{"compound": "Pd5HfSb", "space_group": "P4/mmm", "method": "r²SCAN", "Bader volume averaged over Hf sites [Å^3]": 12.4, "Bader volume averaged over Pd sites [Å^3]": 17.8, "Bader volume averaged over Sb sites [Å^3]": 20.4}
{"compound": "La8RhCu2", "space_group": "C2/m", "method": "r²SCAN", "N(E_F) [per eV per atom]": 0.81}
{"compound": "Al3Ir2Hf", "space_group": "Pmc21", "method": "r²SCAN", "cell volume per atom [Å³/atom]": 16}
{"compound": "Cr5Y12C15", "space_group": "P-62m", "method": "r²SCAN", "magnetic moment [μ_B/atom]": 0.0}